{"compound": "cubic Ti₆Ir₇Al₁₆", "space_group": "Fm3̄m, no. 225", "method": "LAK", "density of states within about 0.4 eV of the Fermi level [states/eV per atom]": 0.514}
{"compound": "rhombohedral Au₂CuSn", "space_group": "R3m, no. 160", "method": "PBEsol", "density of states within about 0.4 eV of the Fermi level [states/eV per atom]": 0.348, "shear modulus (Hill average) [GPa]": 11.14, "Young's modulus (Hill average) [GPa]": 32.32, "elastic constant C11 [GPa]": 141.2, "elastic constant C12 [GPa]": 108.5, "elastic constant C13 [GPa]": 94.47}
{"compound": "triclinic Ca₃Ag₃Ga", "space_group": "P1̄, no. 2", "system": "point defect Hg_Ga, 1 of 4 replaced", "method": "TM", "density of states within about 0.4 eV of the Fermi level [states/eV per atom]": 0.569}
{"compound": "orthorhombic Ca₂AgZn₃Sn₄", "space_group": "C222, no. 21", "system": "point defect Ge_Sn (site 2 of 3), 1 of 12 replaced", "method": "optB86b-vdW", "density of states within about 0.4 eV of the Fermi level [states/eV per atom]": 0.264}
{"compound": "tetragonal LaTiSb₂", "space_group": "P4/nmm, no. 129", "method": "HSE06", "density of states within about 0.4 eV of the Fermi level [states/eV per atom]": 0.499}
{"compound": "CaAu8Al4", "space_group": "C2/m", "system": "neutral Al interstitial, 26-atom cell", "method": "v2-sregTM", "density of states within about 0.4 eV of the Fermi level [states/eV per atom]": 0.301}
{"compound": "monoclinic Hf₇PdN₈", "space_group": "Cm, no. 8", "system": "two solute atoms near each other", "method": "HSE06", "density of states within about 0.4 eV of the Fermi level [states/eV per atom]": 0.179}
{"compound": "hexagonal Sc₆NiGa₂", "space_group": "P6̄2m, no. 189", "system": "neutral point defect Scᵢ, 27-site supercell", "method": "HSE06", "remark": "doubtful: a missing or small moment may come from starting with too little spin, or none", "density of states within about 0.4 eV of the Fermi level [states/eV per atom]": 0.646, "spin polarisation near the Fermi level [%]": -1.20, "net spin moment of the cell [μB]": 1.199, "largest spin moment on one atom [μB]": 0.109}